Sc$_{3}$ZnN in R-3c by r2SCAN → formation enthalpy -1.11 eV atom⁻¹
MnNi$_{6}$Al$_{5}$ in Cmmm by r2SCAN → formation enthalpy -0.61 eV atom⁻¹
AuTiF6 in P-1 by r2SCAN+U+rVV10 → formation enthalpy -2.57 eV atom⁻¹
C$_{9}$H$_{9}$N$_{5}$O$_{3}$ in Cc by r2SCAN+rVV10 → formation enthalpy -0.07 eV atom⁻¹
CaYCuTe$_{3}$ in P2$_{1}$/m by r2SCAN+rVV10 → formation enthalpy -1.34 eV atom⁻¹
Rb$_{3}$InH$_{6}$ in Cmc2$_{1}$ by r2SCAN → formation enthalpy -0.14 eV atom⁻¹
ZrTi$_{2}$NiPd$_{3}$As$_{4}$ in Pm by r2SCAN → formation enthalpy -0.79 eV atom⁻¹
Ba3AgIn in Cmcm by r2SCAN+rVV10 → formation enthalpy -0.31 eV atom⁻¹